Calculated properties

CaLa₅Y₆ (C2/m) / r²SCAN / elastic constant C44 26.0 GPa / elastic constant C55 22.6 GPa / elastic constant C66 15.0 GPa / elastic constant C15 3.1 GPa / elastic constant C25 8.3 GPa / elastic constant C35 -11.2 GPa